Simulation summary

[HSE] Cs2Tl2Sb in C2/c: calculated least direct gap = 0.52 eV
[r²SCAN+rVV10] Br10Cs4Sn3 in I4/mmm: energy above hull = 7 meV/atom, cohesive energy = 3.10 eV/atom, density = 4.13 g/cm³, formation energy with spin-orbit coupling = -1.425 eV/atom
[HSE] CoITe2 in C2/m: calculated band gap = 0.00 eV
[r²SCAN+U] CrH6O6Rb3 in R-3c: quadrupole coupling size (Cr) = 0.278 MHz, highest NQR line (Cr) = 0.139 MHz, field gradient Vzz (O) = 13.5 ×10²¹ V/m², field gradient's asymmetry (O) = 0.39, quadrupole coupling size (O) = 8.34 MHz, highest NQR line (O) = 2.43 MHz
[r²SCAN] Mo2SbSe2 in P2_1/m: states at the Fermi level per eV per atom of its element (Mo 4d) = 0.84, states at the Fermi level per eV per atom of its element (Sb 5s) = 0.011, states at the Fermi level per eV per atom of its element (Sb 5p) = 0.13, states at the Fermi level per eV per atom of its element (Se 4p) = 0.094
[r²SCAN] Sc2Pt4GaGe in Amm2: resistivity times mean free path along worst axis = 41.6 ×10⁻¹⁶ Ω m²
[r²SCAN] B10Ba2O17 in P-1: energy above hull = 0.0 meV/atom, cohesive energy = 6.71 eV/atom, density = 3.47 g/cm³
[r²SCAN] AlGa3In4Sr2 in P-4m2: resistivity times mean free path along worst axis = 67.3 ×10⁻¹⁶ Ω m²
[r²SCAN+rVV10] CaCuLaSeTe2 in Cmcm: volume = 27.8 Å³/atom
[r²SCAN] Ti8WSn2 in Immm: largest spin moment within a sphere = 0.92 μB
[r²SCAN] ZrNi3Si2 in P6/mmm: unscreened plasma energy of free electrons = 4.03 eV, least unscreened plasma energy over polarisations = 2.93 eV, lowest plasmon = 19.42 eV, sunlight absorbed by an opaque piece = 48 %, daylight through a 10 nm film = 30 %, width of hyperbolic range = 0.00 eV
[r²SCAN] Au3Ni8Zr in R3m: volume = 12.9 Å³/atom
[r²SCAN] CuGdSi in P6_3/mmc: absorption of a small sphere in water (400 to 700 nm) = 23 μm²/μm³, absorption of a small sphere in water (700 to 1350 nm) = 5.0 μm²/μm³
[HSE] CeH6NaOs in F-43m: calculated least direct gap = 3.40 eV
[r²SCAN] Pd13Sb2 in P-1: plasma frequency = 3.69 eV, rms Fermi velocity = 3.76 ×10⁵ m/s, resistivity times mean free path = 14.7 ×10⁻¹⁶ Ω m², lowest plasma frequency = 3.31 eV, highest plasma frequency = 3.96 eV, resistivity times mean free path along best axis = 13.0 ×10⁻¹⁶ Ω m²
[r²SCAN] Al2AuBaPd in P4/nmm: elastic constant (C11) = 123 GPa, elastic constant (C12) = 44.5 GPa, elastic constant (C13) = 52.6 GPa, elastic constant (C33) = 75.8 GPa, elastic constant (C44) = 26.9 GPa, elastic constant (C66) = 12.0 GPa
[r²SCAN+rVV10] AuCsRbSb in P2_1/m: hole mass (at 2° from a) = 1.3 m_e, hole mass (along b) = 1.7 m_e, hole mass (at 2° from the normal to the ab plane) = 13 m_e
[r²SCAN] C2NO3Y6 in C2/m: colour CIELAB (L*) = 55, colour CIELAB (a*) = -3, colour CIELAB (b*) = 1, colour CIELAB (C*) = 3
[r²SCAN+rVV10] As2SiTe4 in R-3m: field gradient Vzz (Si) = 0.40 ×10²¹ V/m², field gradient's asymmetry (Si) = 0.00, field gradient Vzz (As) = 0.91 ×10²¹ V/m², field gradient's asymmetry (As) = 0.00, quadrupole coupling size (As) = 6.84 MHz, highest NQR line (As) = 3.42 MHz
[r²SCAN+rVV10] Lu2Te5O13 in P-1: elastic constant (C11) = 154 GPa, elastic constant (C12) = 26.9 GPa, elastic constant (C13) = 19.6 GPa, elastic constant (C22) = 103 GPa, elastic constant (C23) = 19.3 GPa, elastic constant (C33) = 86.9 GPa
[r²SCAN] Ir5O28Y11 in P1: states at the Fermi level per eV per atom of its element (Y 4d) = 0.016, states at the Fermi level per eV per atom of its element (Ir 5d) = 0.63, states at the Fermi level per eV per atom of its element (O 2p) = 0.066
[r²SCAN] Pd8Sr3Y in R3m: plasma frequency = 3.07 eV, rms Fermi velocity = 3.55 ×10⁵ m/s, resistivity times mean free path = 21.2 ×10⁻¹⁶ Ω m², lowest plasma frequency = 2.88 eV, highest plasma frequency = 3.15 eV, resistivity times mean free path along best axis = 20.4 ×10⁻¹⁶ Ω m²
[HSE] Ba3IrO6 in Fm-3m: calculated band gap = 1.80 eV
[r²SCAN] AgAl4Ca2Pd3 in P-4m2: states at the Fermi level per eV per atom of its element (Ca 3d) = 0.46, states at the Fermi level per eV per atom of its element (Pd 4d) = 0.20, states at the Fermi level per eV per atom of its element (Ag 4d) = 0.069, states at the Fermi level per eV per atom of its element (Al 3p) = 0.60
[r²SCAN] PS5Ti4 in C2/m: volume = 17.9 Å³/atom
[r²SCAN shifted to the HSE06 gap] AmBa2CuO6 in I4/mmm: calculated onset above band gap = 0.04 eV, onset of direct absorption at 10 per μm = 2.02 eV, direct absorption at 589 nm = 9.7 per μm, efficiency of an ideal solar cell 0.5 μm thick by direct absorption = 21.8 %
[r²SCAN+rVV10] Bi2KPd2 in C2/m: mean Bader basin volume (K) = 20.9 Å³, mean Bader basin volume (Pd) = 23.8 Å³, mean Bader basin volume (Bi) = 31.9 Å³
[r²SCAN] N2Sc9Sn3 in P-3m1: calculated band gap = 0.00 eV
[r²SCAN] BBiPd3 in Pm-3m: colour CIELAB (L*) = 78, colour CIELAB (a*) = -5, colour CIELAB (b*) = -7, colour CIELAB (C*) = 9
[r²SCAN+rVV10] In2GaF5 in I4mm: bulk modulus = 16 GPa
[r²SCAN] C15 HfCo2 in Fd-3m: colour CIELAB (L*) = 82, colour CIELAB (a*) = 1, colour CIELAB (b*) = 2, colour CIELAB (C*) = 3
[HSE] SbSe4V in C2/m: calculated band gap = 0.58 eV